rVV10 run on MgCl2 in C2/m, no. 12, in the unit cell of CoCl2 finished: maximum zone-centre phonon frequency ω_max of the modelled cell = 368.2 cm⁻¹
MACE-MPA-0 (machine-learned potential) run on NaBTe2 in Amm2, no. 38 (remark: doubtful: it relaxed to a cell whose proportions differ from the given one's by over 8%) finished: maximum zone-centre phonon frequency ω_max of the modelled cell = 644.5 cm⁻¹
PET-OMat-S (machine-learned potential) run on ordered FeS0.5Se0.5 in C222, no. 21 finished: maximum zone-centre phonon frequency ω_max of the modelled cell = 408.6 cm⁻¹
PET-OMat-S (machine-learned potential) run on WMoO6 in C2/m finished: maximum zone-centre phonon frequency ω_max of the modelled cell = 965.7 cm⁻¹, E − E(Cmm2, form 1) = 25.12 meV atom⁻¹
SevenNet-0 (machine-learned potential) run on TiSiAs2O in Cm, no. 8 (remark: doubtful: it relaxed to a cell whose proportions differ from the given one's by over 8%) finished: maximum zone-centre phonon frequency ω_max of the modelled cell = 737.8 cm⁻¹
GGA-PBE run on BaSrHfSnO6 in P4_2/m, no. 84 finished: maximum zone-centre phonon frequency ω_max of the modelled cell = 760.1 cm⁻¹, E − E(I-4 ordering) = 0.955 meV atom⁻¹
PET-OMat-S (machine-learned potential) run on simple cubic Ge finished: maximum zone-centre phonon frequency ω_max of the modelled cell = 92.73 cm⁻¹
PET-OMat-S (machine-learned potential) run on Cr2NiO3 in P-3m1, no. 164 finished: maximum zone-centre phonon frequency ω_max of the modelled cell = 474.4 cm⁻¹
LDA+U run on LaGa3 in Pm-3m, no. 221 finished: maximum zone-centre phonon frequency ω_max of the modelled cell = 183.9 cm⁻¹, Voigt-Reuss-Hill Poisson ratio ν_VRH = 0.279, longitudinal sound speed in the polycrystalline material = 4.202 km/s, aggregate shear-wave velocity V_S = 2.325 km/s, elastic Debye temperature θ_D = 281.2 K
GGA-PBEsol run on rhombohedral Bi finished: maximum zone-centre phonon frequency ω_max of the modelled cell = 97.40 cm⁻¹
SevenNet-l3i5 (machine-learned potential) run on Sn in Pm-3m finished: maximum zone-centre phonon frequency ω_max of the modelled cell = 85.20 cm⁻¹
LDA run on CsRbSnF6 in P-3m1, no. 164, P-3m1-type order, 100% pairs of dissimilar atoms (remark: doubtful) finished: maximum zone-centre phonon frequency ω_max of the modelled cell = 542.0 cm⁻¹
r²SCAN run on NaCrO2 in C2/m finished: maximum zone-centre phonon frequency ω_max of the modelled cell = 583.9 cm⁻¹, maximum spin magnetic moment on a single atom = 2.418 μ_B
SevenNet-l3i5+D3(BJ) (machine-learned potential) run on Na3LiBrCl3 in Imm2, no. 44 finished: maximum zone-centre phonon frequency ω_max of the modelled cell = 381.4 cm⁻¹, E − E(R3m ordering) = 1.502 meV atom⁻¹
PET-MAD-S 1.6 (machine-learned potential) run on Na2SrSiS4 in P-42_1m, no. 113 finished: maximum zone-centre phonon frequency ω_max of the modelled cell = 535.3 cm⁻¹, E − E(I-42m ordering) = 80.59 meV atom⁻¹
PET-OMat-S (machine-learned potential) run on MnSe in R-3m, no. 166, pressure: 6 GPa finished: maximum zone-centre phonon frequency ω_max of the modelled cell = 200.3 cm⁻¹